First-principles data

At the HSE06 on r2SCAN geometries level, the Frank partial bounding an intrinsic stacking fault in cubic BP (F-43m, no. 216) ((111) stacking fault bounded by 1/3⟨111⟩ partials running along ⟨110⟩, minimum-energy core found, arrayed dipoles with a core-to-core spacing of 13 Å) (remark: not checked against measurements; a split core, whose energy depends on the cell) shows a total energy per unit length of dislocation line, E_core + E_el + E_SF, B/P core average of 1.863 eV/Å.

At the r²SCAN level, the perfect dislocation of 60° character in cubic ZnS (F-43m, no. 216) (Burgers vector 1/2⟨110⟩, line along ⟨110⟩, glide plane (111), core structure: glide set, with a 5/7 ring and a single period, dipole array with cores 19 Å apart) (remark: not checked against measurements) shows a dislocation line energy (core + elastic), average of the S and Zn cores of 1.056 eV/Å, a pre-logarithmic factor of the dislocation elastic energy of 0.341 eV/Å and an excess volume per unit length, mean of the S and Zn cores of 0.3 Å³/Å.

According to r2SCAN on PBEsol geometries, the 90° (edge) 1/2⟨111⟩ dislocation in cubic Mo (Im-3m, no. 229) (slip vector 1/2⟨111⟩ on (110), line sense along ⟨112⟩, dipole configuration with 24 Å between the two cores) (remark: not checked against measurements) has a total dislocation energy per unit length, core plus elastic of 1.681 eV/Å.

At the HSE06 on r2SCAN geometries level, the 30° Shockley partial in InP (F-43m) (Burgers vector 1/6⟨112⟩, line along ⟨110⟩, glide plane (111), core structure: glide set, with its core atoms paired along the line, dipole array with cores 20 Å apart) (remark: not checked against measurements) shows a total energy per unit length of dislocation line, E_core + E_el + E_SF, In/P core average of 0.344 eV/Å.